DFT results

r2SCAN meta-GGA run on LuWO4 [Cmmm] finished: formation energy from the elements = -2.82 eV per atom
AM05 run on Ti3Mg5 [Pmmm], on the lattice of Ti3In5 finished: density of states N(E) averaged over approximately E_F ± 0.2 eV = 1.095 states/eV per atom, spin polarisation of the electronic states near the Fermi level = -8.48 %, maximum spin magnetic moment on a single atom = 0.429 μ_B